[LDA on r2SCAN+rVV10 geometries] free-standing (0001) film of 6 cation layers cut from hexagonal (P-3m1) La2O3, 1 substitutional Al on La sites per 53 Å² cell, cation layer 2, no adsorbates, 2×2 in-plane supercell, hkl relative to a 3.9 Å × 3.9 Å × 6.1 Å cell (remark: not checked against measurements): solution energy (taking up corundum and giving off hexagonal La2O3) = 1.399 eV per Al, E_vac offset change vs. undoped film (dopant-side face − far face) = 0.56 eV
[rev-vdW-DF2] Mn5 cluster adsorbed on monolayer MoTe2, lowest-lying isomer found, unreacted with the support (remark: the same calculation in r2SCAN+rVV10 missed its lab check; rests on an intact structure that is metastable against reacting with the surface; the program warned about an electronic state; a cluster changed between flat and heaped in this method; its magnetic state differs between methods; the flat form isn't level): cluster binding energy per atom with respect to atoms in vacuum (> 0 if bound) = 1.85 eV
[PBEsol on r2SCAN+rVV10 geometries] slab model of the orthorhombic Pca21 Hf0.5Zr0.5O2 (011) surface (free-standing, 8 cation layers), P ∥ c, alternating Hf/Zr planes, 1×2 cell, 3 OH⁻ (+ face) and 3 H⁺ (− face) adsorbed per 75 Å² (remark: not checked against measurements; includes the effect of the field from its faces' net charge; it may have no barrier to the lower form; only metastable): surface excess energy per unit area relative to the parent crystal and gaseous H2O at 0 K, averaged over both sides = 0.903 J/m2, energy with respect to the bulk monoclinic (P21/c) phase and isolated H2O at 0 K = 319.4 meV per cation
[HSE06-D3(BJ)//r2SCAN+rVV10 with a ωB97M-V cluster correction] SiO2(101) (α-cristobalite, 4.9 single silanols/nm²), reaction O-H* + AlH3(NEtMe2) → O-AlH2(NEtMe2)* + H2 (first ligand exchange), calculated in a cell of 1.63 square nanometers (remark: r2SCAN+rVV10 missed its lab check on barriers): activation energy E_a measured from the adsorbed state = 0.54 eV, transition-state energy relative to the separated reactants = -0.38 eV, E_a,rev (from adsorbed products) = 1.93 eV
[HSE06 on r2SCAN geometries] amorphous indium-gallium oxide (2:1 In:Ga), O atom (bonded to 1 In and 2 Ga; 2.76 Å from the defect) at an O vacancy (charge +2; the missing O was bonded to 1 In and 2 Ga; nearest metals Ga at 2.1 Å, Ga at 2.2 Å, In at 2.3 Å, Ga at 3.2 Å and In at 3.5 Å) (remark: such values missed their lab check; a learned potential made the glass): nuclear quadrupole coupling constant C_Q of ¹⁷O = 6.36 MHz
[harmonic transition-state theory on optB88-vdW//rev-vdW-DF2] reaction IrCp(CO)2* → Ir(cyclo[CCHCHCHCH])(CO)2* + H* on Ir(111) precovered with 5.6 NH per nm², 1.61 nm² of surface per periodic cell (remark: the same calculation in rev-vdW-DF2 missed its lab check on clean surfaces' barriers; the layer has a lower arrangement that the search missed; counts from the reactant's rearranged layer; the top may be too high, as its layer is in a higher form than the reactant's; the search may have missed a lower arrangement of the layer; may be too fast, as any rise to the separated fragments isn't counted): log₁₀ of the reaction probability per gas-surface collision at 300 °C, without blocking by the layer = 0.0
[DFT-LDA] vacancy-compensated Li-doped Pca2₁ HfO2, Li on 6.25% of cation sites and vacancies on 4.69% of O sites, zero stress, single Hf30Li2O61 SQS, lowest-energy unconstrained switching path found, 32 f.u. reversed (remark: not checked against measurements): ferroelectric switching barrier = 13.6 meV per formula unit
[transition-state theory on r2SCAN+rVV10 with rev-vdW-DF2's prefactor] lone boron adatom on otherwise adsorbate-free β-Mo2N(001) (remark: this method missed its lab check on barriers; the slab's magnetism may be an artefact): jump rate per path along the easiest diffusion direction at 25 °C = 9.2e-31 s⁻¹, jump rate per path along the easiest diffusion direction at 100 °C = 4.3e-22 s⁻¹, jump rate per path along the easiest diffusion direction at 250 °C = 3.4e-12 s⁻¹, jump rate per path along the easiest diffusion direction at 400 °C = 1e-06 s⁻¹
[HSE06 on r2SCAN geometries] non-crystalline In–Ga–Zn oxide with [In]:[Ga]:[Zn] = 10:1:1, O atom (bonded to 4 In; 2.69 Å from the defect) at an O vacancy holding one H (charge -1; as H on metal; the missing O was bonded to 4 In; nearest metals In at 2.0 Å, In at 2.4 Å, Zn at 2.6 Å, In at 2.8 Å and In at 2.8 Å) (remark: such values missed their lab check; a learned potential made the glass; it may ionize in a larger cell; metals trap two of the electrons, and in HSE06 such forms are almost never as stable as charge +1; includes a lasting rearrangement of the glass; the sign means little, as η is near 1): nuclear quadrupole coupling constant C_Q of ¹⁷O = -2.08 MHz
[PBEsol ΔSCF on r2SCAN+rVV10 geometries] Ge(100)-(2×1), with one H on each dimer atom, C atom (in C2H6In; bonded to 3 H and In; one of 2 alike) of the adsorbed product of the step Ge-H* + InMe3 → Ge-InMe2* + CH4, coverage 0.78 per nm² (remark: its lab check passed, but had no case like this; the product may have lower forms): C 1s core ionization energy (relative to the vacuum level of the surface with no adsorbate, calibrated using one experimental peak) = 288.32 eV
[r2SCAN meta-GGA] As at the coincidence interface of Cu(111) with N-terminated TiN(111), one solute atom per 0.66 nm², matched at 4:3 surface cells, rotated by 30°, TiN strained by -2.4% and -2.4% (remark: this method missed its lab check; an idealized interface, with no sites tried inside the TiN): Rice-Wang change in work of separation per solute atom, solute on the Cu fracture surface (negative if embrittling) = -1.42 eV, change in work of separation per unit area (solute on the Cu fracture surface) = -0.34 J/m2
[DD-PBE0 on HSE06 geometries] β-gallium oxide (C2/m), (Mg_Ga–Al_Ga) defect complex, charge 0, spin 1/2, on the Ga site with 6 O at a mean 2.00 Å and the Ga site with 6 O at a mean 2.00 Å, about C1 symmetry, nucleus: O with 2 Ga at 1.86 Å and 1 Al at 1.88 Å, 2.65 Å from the atom with the most spin: isotropic ¹⁷O hyperfine constant A_iso = -9.30 MHz, A_dip(¹⁷O) (A∥ = A_iso + 2A_dip) = -8.33 MHz, ¹⁷O NQCC = 5.91 MHz, N↑ − N↓ in the atom's Voronoi cell = 0.045 electrons
[CCSD(T)//ωB97X-D3(BJ)] the gas-phase dissociation AsMe2(OtBu) → AsMe2 + OtBu (remark: not checked against measurements): energy required to break the bond at T = 0 K = 3.24 eV
[LAK on r2SCAN geometries] non-crystalline In–Ga–Zn oxide with [In]:[Ga]:[Zn] = 1:4:1, O atom (bonded to 1 In and 2 Ga; 2.75 Å from the defect) at an O vacancy holding two H (charge 0; as two H on metals; the missing O was bonded to 3 Ga and 1 Zn; nearest metals Ga at 1.7 Å, Ga at 2.0 Å, Ga at 2.4 Å, Zn at 2.7 Å and Ga at 3.5 Å) (remark: such values missed their lab check; a learned potential made the glass): nuclear quadrupole coupling constant C_Q of ¹⁷O = 3.47 MHz
[HSE06 hybrid DFT] diamond cubic Si (Fd-3m), Au on Si's site next to interstitial Li, in its lowest form at each charge: lowest diagonal component of the elastic dipole tensor in its principal axes, for charge state -1 and a Fermi level at the valence band edge (positive if it swells the crystal) = -0.3 eV, intermediate principal value of the elastic dipole tensor (positive = expansive) for charge state -1, Fermi level at the VBM = 7.4 eV, maximum eigenvalue of the elastic dipole tensor P_ij for q = -1 and E_F = E_VBM (positive = expansive) = 8.8 eV
[HSE06 hybrid DFT] polar orthorhombic (Pca21) ZrO2 with Al on 3.12% of the cation sites and H on 1.56% of the anion sites, zero stress, one Zr31AlO63H special quasirandom structure (SQS) (remark: not checked against measurements): average high-frequency dielectric constant ε_∞ = 4.66
[DFT (PBEsol)] Sn6 adsorbed on single-layer 1T-SnS2, unreacted on the surface (remark: the same calculation in r2SCAN+rVV10 missed its lab check): energy of the non-flat (heaped or upright) geometry referenced to the flat-lying geometry = 0.04 eV
[HSE06 hybrid DFT] 3C-silicon carbide (F-43m), Ga_Si center, M_tot = 1 μ_B at q = 0, M_tot = 0 μ_B at q = -1 (remark: from an extrapolated curve; such barriers missed their lab check, and real ones can be far lower): ΔE_b for e⁻ capture (Marcus), initial charge state 0 = 2.36 eV, classical hole trapping barrier from configuration-coordinate potential energy curves, defect charge -1 before capture = 0.00 eV, Marcus barrier for valence-band hole capture by the -1 charge state = 0.00 eV
[HSE06 on r2SCAN+rVV10 geometries] In-doped layered hexagonal GaN (8.33% of cation sites, layers held flat), in-plane lattice fixed to that of wurtzite (0001) at 0% biaxial strain, one Ga44In4N48 special quasirandom structure (remark: this method missed its lab check): theoretical bandgap energy (counting any defect levels) = 3.07 eV
[r2SCAN meta-GGA] an extra Ta atom in organosilicate glass (SiCOH) with CH2 as a quarter of its bridges, charge 0, mean over cells (remark: the glass is a bond-switching model): Ta Bader charge, initial configuration of migration = 1.92 e, net spin moment at the start of migration = 1 Bohr magnetons, minimum Ta–neighbour separation at the beginning of the migration path = 1.81 Å, strain energy of the amorphous host at the initial state of the hop = 10.31 eV
[PBEsol on r2SCAN geometries] molybdenum disilicide (MoSi2) (I4/mmm), vacancy-assisted iridium migration, Ir substituting for Si together with an Si vacancy as the initial state, whose lowest-energy solute-vacancy complex places Ir on an Mo site (remark: not checked against measurements; an upper bound; activation energies built on it missed their lab check): in-plane migration barrier, (001) plane = 1.28 eV, upper limit on the migration energy for diffusion in all three dimensions = 3.50 eV
[r2SCAN+rVV10//rev-vdW-DF2] the reaction Al(EtCp)I* → Al(EtCp)* + I* on Al-terminated NiAl(100) (remark: the same calculation in rev-vdW-DF2 missed its lab check; an adsorbate's ring lies on the surface, and has nearly left its metal; close to its periodic image, so may depend on the cell's size): E_TS − E_IS, with the adsorbed reactant as initial state = 0.15 eV
[DFT-LDA] an antiparallel bilayer of H-WTe2 on GaS sliding from AbbA BaB to AbbA CbC stacking, sites lettered from the bottom, anions in capitals, strained to a common lattice (remark: not checked against measurements; the LDA lacks long-range dispersion): interlayer binding energy (in AbbA BaB stacking) = 11.10 meV/Å²
[harmonic transition-state theory on RPBE//rev-vdW-DF2] the reaction SiH2Cl2* → SiH2Cl* + Cl* on Si-terminated tetragonal WSi2(112) precovered with 6.4 Br per nm², 1.24 nm² cell (remark: the layer has a lower arrangement that the search missed; the surface itself rearranges): log₁₀ of the reaction probability per gas-surface collision at 300 °C, without blocking by the layer = -32.2